Computed values

Within r2SCAN, Cl1 Rb1 (space group P6<sub>3</sub>/mmc) is found to have a bulk modulus of 16 GPa. As measured, Cl1 Rb1 (NaCl structure, Fm-3m) has a bulk modulus of 15.8 GPa. Within r²SCAN+U, Ba8Fe7GaSi4O28 (space group P1) is found to have a bulk modulus of 74 GPa. Be1 P2 Sn1 (space group P-4m2) was studied in r2SCAN, where its bulk modulus equals 80 GPa. Be1 Mg1 O2 (space group I-42d) was studied in r2SCAN, where its bulk modulus equals 164 GPa.